crystal & space group & case & method & remark & result & measured \\
\hline
beta-BeO & - & (110) in-plane biaxial strain of +4.5%, no out-of-plane cell relaxation & r2SCAN+D3(BJ) & - & static dielectric constant κ 7.8 & unstrained BeO (P63mc): static permittivity = 7 (ceramic, at 10 MHz) \\
ordered MoS$_{0.5}$Se$_{0.5}$Te & R3m & biaxial ε$_{∥}$ = -1.2%, (0001) plane & r2SCAN+rVV10 & - & average volume per atom 21.8 Å³/atom & - \\
indium bromide (InBr$_{2}$) & C2/m & - & PBEsol+D4 & - & average volume per atom 33.6 Å³/atom & - \\
SnC & P42/mnm & - & PBEsol & - & computed E$_{gap}$ 1.06 eV & - \\
CdZnSSe & P-4m2 & - & PBEsol & doubtful & orientationally averaged electronic relative permittivity ε$_{r}$,∞ 7.037; static refractive index n(0) averaged over directions 2.653 & - \\
AuCN & P6mm & - & r2SCAN+D3(BJ) & - & lowest Γ-point phonon frequency excluding acoustic modes (imaginary reported as negative) 228.1 cm^-1 & - \\
MgCuPtAl & F-43m & - & r²SCAN & - & ρ 8.957 g/cc; mean NN distance 2.652 Å; unit-cell edge length a 6.125 Å; mean bond length between the Cu site and its 8 nearest neighbours 2.652 Å & - \\
titanium tantalum aluminum carbide (Ti$_{3}$Ta$_{3}$Al$_{2}$C$_{4}$) & P3m1 & - & PET-MAD-S 1.6 (machine-learned potential) & - & C$_{44}$ 137.2 GPa; Poisson's ratio (Hill) 0.189; polycrystalline P-wave velocity 6.007 km/s; transverse elastic wave velocity in the polycrystal 3.721 km/s; elastic Debye temperature θ$_{D}$ 520.9 K & - \\
beta1-Cu$_{3}$Al & Fm-3m & - & PET-OMat-S (machine-learned potential) & - & average volume per atom 12.4 Å³/atom & - \\
W-Mo-Rh-Cu compound WMoRhCu & Pmmm & lattice fixed to that of WMoRhPt & LDA & - & electronic density of states near the Fermi level (within about 0.2 eV) 0.983 states/eV per atom; mean Fermi velocity ⟨v$_{F}$⟩ 3.518 10⁵ m/s & - \\
calcium indium lithium sulfide (CaInLiS$_{3}$) & C2/m & - & r2SCAN+rVV10 & doubtful & orientationally averaged effective hole mass (harmonic average) 0.905 m0 & - \\
cadmium zinc sulfide (CdZnS$_{2}$) & P-4m2 & - & HSE06 & - & computed E$_{gap}$ 2.56 eV & - \\